First-principles data

(cyclopentadienyl)indium adsorbed on amorphous HfO2 with 6.7 OH per nm² (1.19 nm² cell, gas at 10 Pa) was studied in transition-state theory on r²SCAN+rVV10 (remark: not checked against measurements; one patch of a glass that a learned potential made), where its base-10 logarithm of the equilibrium fractional coverage of the intact adsorbate at 250 °C, without reactions equals -4.4. Within transition-state theory on r²SCAN+rVV10, the reaction MoO2Cl2 → MoO2Cl2* (between the inhibitors) at a full inhibitor layer of butanoic acid (bound by nPrCOOH → C4H7O2* + ½ H2; 5.6 per nm²), less one molecule per cell, on bare TiN(100) surface (1.78 nm² surface unit cell, gas-phase pressure of 10 Pa) (remark: not checked against measurements; from a constrained structure, not a true saddle; the top may be a constrained point on the way into the layer; with estimated vibrations) is found to have a log10 of the back-reaction rate constant in s⁻¹ at 400 °C of 0.5.